DFT results

According to r2SCAN, the polar Pca2₁ phase of Hf0.5Zr0.5O2 with 3.12 cat.% Mg and compensating vacancies on 1.56% of O sites ((001)-oriented film at -2% epitaxial strain, biaxial, one Zr16Hf15MgO63 special quasirandom structure, uniform switching in which polar layers become spacers and vice versa) (remark: the same calculation in r2SCAN+rVV10 missed its lab check; real films switch at far lower fields) has an intrinsic coercive field from max. dE/dP along the path, forward switching of 11.9 MV/cm and an intrinsic switching field from the maximum slope of the energy path, backward of 10.1 MV/cm.